First-principles data

Q: What does r²SCAN+rVV10 give for the reaction Mo(C6H6)2 → Mo(C6H6)* + C6H6 on amorphous WO3 slab with a surface OH density of 4.1 per nm², modeling the native oxide on tungsten (slab cell with a surface area of 1.46 nm²) (remark: this method missed its lab check on barriers; a lower path may exist; an electron probably moves on adsorption; from a constrained structure, not a true saddle; may be too low, as electrons probably enter the slab's coarsely sampled conduction band; one patch of a glass that a learned potential made; the adsorbed molecule is an ion)?
A: The activation energy from the adsorbed state is 1.22 eV.

Q: What does PBEsol on r²SCAN geometries give for the I2 stacking fault on (0001) in a random wurtzite Al0.667Sc0.333N alloy (without segregation) (remark: the same calculation in r2SCAN missed its lab check; a relaxation didn't converge)?
A: The fault energy per unit area is 504 mJ/m².

Q: What does r²SCAN-D4//ωB97X-D3(BJ) give for the gas-phase dissociative ionization e⁻ + AlCl2(NMe3) → AlCl2 + NMe3⁺ + 2 e⁻ (remark: not checked against measurements)?
A: The 0 K thermochemical threshold energy is 8.88 eV.

Q: What does DFT-LDA give for a cell of 16 MgO formula units in the NaCl structure with 1 Be substituting for Mg ((001) film clamped to the lattice of VN, space group Cm, pseudocubic axes a ≤ b) (remark: not checked against measurements; includes local shifts around the defects)?
A: The mean polar off-centring of magnesium along the a axis is 0.009 Å, the average Mg polar off-centering along b is 0.009 Å, the average polar displacement of Mg along c is 0.020 Å and the ionic polarization calculated from formal charges is 8.6 μC/cm².

Task: estimate the r²SCAN+rVV10 result for one HF molecule in organosilicate glass (SiCOH) with two methyl groups to three Si (modelled as Si27C18O45H54) (remark: not checked against measurements; the glass is a bond-switching model; in some cells what the saddle joins is unconfirmed, or a lower path may be missing, or the top is approximate, as no saddle converged, or the gas only turns or shifts at the saddle, or one of the path's saddles is unconfirmed, so the barrier may be too low).
Answer: overall permeation barrier along the optimal minimum-energy path (MEP) through the glass, referenced to the isolated gas species (5-cell median) -0.21 eV, E_top − E_gas for permeation, ZPE included (highest point of the easiest path through the glass above the free-gas level, 5-cell median) -0.19 eV, diffusion energy barrier ΔE_diff (top of the easiest pathway through the glass, with the lowest-energy site as zero), median value for 5 cells 0.36 eV and migration energy Em including zero-point energy (highest point of the easiest path across the glass, relative to the most stable site, 5-cell median) 0.32 eV

Q: What does ωB97M-V//ωB97X-D3(BJ) give for the gas-phase dissociation ZrCl2(OMe)⁻ → ZrCl2 + OCH3⁻ (remark: not checked against measurements)?
A: The dissociation energy D_0 is 4.72 eV.

Q: What does rev-vdW-DF2 give for SiCl adlayer on the Mo(110) surface (lateral cell area: 1.12 nm²) (remark: at best metastable in rev-vdW-DF2)?
A: The adlayer formation energy per adsorbate at 0.9 nm⁻², from SiH4(g), HCl(g) and H2(g) is -2.44 eV and the adlayer formation energy per adsorbate at 12.5 nm⁻², from SiH4(g), HCl(g) and H2(g) is -1.53 eV.

Task: estimate the LDA on r²SCAN geometries result for the I1 stacking fault on (0001) in GaN (space group P63mc) (under 2% compressive biaxial strain in the plane) (remark: not checked against measurements).
Answer: planar fault energy 17.8 mJ/m²

Task: estimate the r²SCAN+rVV10 result for the reaction EtOH → OEt* + H* (by O-H scission, opening one of the surface's Si-Si bonds; EtOH = ethanol) on Si(100)-2×1:H, with a single H on every dimer atom (slab cell with a surface area of 1.18 nm²).
Answer: interatomic distance across the newly formed H–Si bond in the relaxed product 1.48 Å and interatomic distance across the newly formed O–Si bond in the relaxed product 1.65 Å

Task: estimate the HSE06-D3(BJ)//r²SCAN+rVV10 result for the reaction P2(g) → P2* (adsorption of a growth species) on clean GaP(001)-2×4 with mixed dimers (lateral cell size 2.36 nm²) (remark: not checked against measurements; a bond of the slab itself opens).
Answer: adsorption energy (negative if bound) -3.82 eV

Task: estimate the HSE06 ΔSCF on r²SCAN geometries result for an O atom (neighbours Ga at 1.96 Å (which has 4 O), Ga at 1.97 Å (4 O), Zn at 2.07 Å (3 O), Zn at 2.07 Å (4 O); 1.94 Å from the defect) at an O vacancy holding one H (charge +1; as H on metal; the missing O was bonded to 1 In, 1 Ga and 1 Zn; nearest metals Zn at 1.8 Å, Ga at 2.2 Å, In at 2.2 Å, Ga at 3.2 Å and Zn at 3.7 Å) in amorphous InGaZnO4 of low density (4.75 g/cm³) (remark: not checked against measurements; a learned potential made the glass; without the cell's charged background, about 0.2 eV higher per unit of positive charge).
Answer: ΔBE(O 1s) relative to the O mean in the defect-free film 0.87 eV

Task: estimate the HSE06 hybrid DFT result for the point defect Si_Al in rhombohedral LaAlO3 (space group R-3c) (most stable configuration of each charge state) (remark: rough, as the host's stress is far from linear; not checked against measurements).
Answer: lowest principal value of the elastic dipole tensor for q = +1, EF = E_VBM (positive = expansive) -5.8 eV, second-largest principal value of the elastic dipole tensor Pij at q = +1 with the Fermi level at the valence band edge (positive sign for expansion) -5.8 eV and maximum principal elastic dipole, charge +1, EF − E_VBM = 0 (positive for expansion) -5.1 eV

Task: estimate the HSE06 on r²SCAN+rVV10 geometries result for a parallel bilayer of BN in Ab Bc stacking (under a vertical pressure of 2 GPa, sites lettered from the bottom, anions in capitals) (remark: not checked against measurements).
Answer: calculated band gap 5.76 eV

Task: estimate the r2SCAN meta-GGA result for an H atom (of a hydroxyl; nearest O at 0.992 and 1.85 Å; its O has Zn at 1.97 Å (which has 4 O), In at 2.28 Å (6 O), In at 2.45 Å (6 O)) at interstitial H (charge -1; as a hydroxyl; nearest metals In at 2.6 Å, Zn at 2.6 Å, In at 2.7 Å, In at 2.8 Å and Zn at 2.9 Å) in amorphous In-Ga-Zn oxide (In:Ga:Zn = 10:1:1) (remark: such values missed their lab check, which had only other elements; a learned potential made the glass; it may ionize in a larger cell; metals trap two of the electrons, and in HSE06 such forms are almost never as stable as charge +1).
Answer: C_Q (e²qQ/h) of ²H 0.216 MHz and EFG asymmetry parameter η 0.03

Q: What does r²SCAN on r²SCAN+rVV10 geometries give for an F atom (bonded to Mo, and to Ir of the surface; one of 2 alike) of intact adsorbed MoF6 on O-covered Ir(111) (0.25 ML, fcc sites, 2×2) (surface coverage 0.98 nm⁻²) (remark: partly dissociated, with a bond stretched by over 18%; a bond of the surface opens)?
A: The Q_Bader of F (ground state) is -0.63 e, the final-state partial charge on F from Bader analysis, including the charge of the core hole is -0.02 e and the Bader electrons gained by the adsorbate upon core-hole creation (overestimates the charge transfer) is 0.50.

Task: estimate the TASK on r²SCAN geometries result for ZnO:Al (P6₃mc) with [Al] = 8.8×10²⁰ cm⁻³ (2.08% of Zn sites) (non-SOC calculation, ordered array of neutral impurities, host at its undoped r2SCAN lattice constants) (remark: the same calculation in HSE06 missed its lab check).
Answer: Drude effective mass in the c direction of the dopant-free host with the same number of electrons in rigid bands 0.420 m_e and free-carrier optical mass for light polarized perpendicular to c (rigid-band host, equal electron concentration) 0.439 m_e

Task: estimate the DFT (PBEsol) result for cluster of 5 Sn atoms on W(110) (no chemical reaction with the support) (remark: the same calculation in r2SCAN+rVV10 missed its lab check).
Answer: energy of the heaped or upright form less the flat-lying form 1.34 eV

Task: estimate the ωB97M-V//ωB97X-D3(BJ) result for gaseous Ta(vinyl)Cl3 (name: trichloro(vinyl)tantalum) (remark: not checked against measurements).
Answer: adiabatic electron affinity including structural rearrangement of the anion 2.20 eV

Task: estimate the ωB97X-D3(BJ) result for gas-phase ligand exchange between TiBr4 and Al(CH3)3 to form Ti(CH3)Br3 and Al(CH3)2Br.
Answer: entropy of reaction at 298 K and 1 bar 20.9 J/(mol K) and ΣZPE(products) − ΣZPE(reactants) 0.4 kJ mol⁻¹

Q: What does scalar-relativistic r²SCAN give for the isolated neutral Ne–Co diatomic system (lowest state found, positive when the dipole vector (− to +) points toward Co)?
A: The dipole moment μ at an interatomic distance of 0.15 Å is 0.47 D, the dipole moment μ at an interatomic distance of 0.2 Å is 1.02 D, the dipole moment μ at an interatomic distance of 0.25 Å is 1.15 D, the dipole moment μ at an interatomic distance of 0.3 Å is 0.97 D, the dipole moment μ at an interatomic distance of 0.35 Å is 1.61 D and the dipole moment μ at an interatomic distance of 0.4 Å is 0.95 D.

Task: estimate the ωB97M-V//ωB97X-D3(BJ) result for the pre-reactive complex of MoO2I2 and CH3OH in their gas-phase addition to form MoO(CH3O)(OH)I2 (singlet state) (remark: not checked against measurements).
Answer: enthalpy relative to the separated reactants at 298 K -45.8 kJ mol⁻¹

Task: estimate the r2SCAN meta-GGA result for the surface vacancy on fcc Cu(311) (bulk-truncated surface) (remark: not checked against measurements).
Answer: ν0 along [0-11] from the Vineyard formula 12 THz and size of the imaginary frequency along the reaction coordinate at the transition state, migration along [0-11] 1.4 THz

Q: What does r²SCAN on r²SCAN+rVV10 geometries give for a freestanding (101)-oriented tetragonal HfO2 (P42/nmc) thin film with a thickness of 6 cation layers (indexed on a 3.6 × 3.6 × 5.2 Å cell, bare, doped with 2 N for O and 1 O vacancy per 45 Å² cell, dopants in the second cation layer) (remark: the same calculation in r2SCAN+rVV10 missed its lab check; the doped film is only metastable; the doped film is only metastable with the dopants in the middle)?
A: The segregation energy relative to the middle of the film (negative if favorable) is -0.551 eV per N.

Q: What does DFT-LDA give for polar o-Hf0.5Zr0.5O2 co-doped on the cation sublattice with Y (3.12%) and Ta (3.12%) (σ = 0, Hf15Zr15YTaO64 SQS (one configuration), monodomain, direction 1 = longest axis, direction 3 = +P defined from the fluorite structure) (remark: not checked against measurements)?
A: The piezoelectric modulus e33 is -1.63 C/m2, the piezoelectric modulus e31 is -1.30 C/m2, the piezoelectric modulus e32 is -1.52 C/m2, the piezoelectric modulus e15 is -0.18 C/m2 and the piezoelectric modulus e24 is 0.75 C/m2.